Task: estimate the GGA-PBEsol result for Mn₂TiGe (Fm-3m).
Answer: near-Fermi-level density of states (DOS, window half-width ≈ 0.4 eV) 0.774 states/eV per atom, DOS spin polarization near EF -72.11 % and largest local spin magnetic moment μ_spin 1.157 μ_B

Q: What does GGA-PBEsol give for Ni₃PdSc₄ (R-3m)?
A: The volume is 15.8 Å3/atom.

Q: What does r²SCAN give for the (10-11) surface plane of Cu₂Pt₃ (R-3m) (9.4 Å film)?
A: The work function φ is 5.24 eV.

Task: estimate the GGA-PBEsol result for the (11-20) surface of KRhF6 (R-3) (7.5 Å film).
Answer: work function φ 7.79 eV